{"compound": "bcc Ta(110) / bcc W(110) junction", "system": "from bottom to top, strain no more than 2.1%, close-packed rows aligned", "method": "r²SCAN", "remark": "an idealized interface", "net sheet charge density of the lower Ta (Bader partitioning) [e/nm²]": 3.2, "Bader charge per area on the upper W (positive = electron loss) [e/nm²]": -3.2}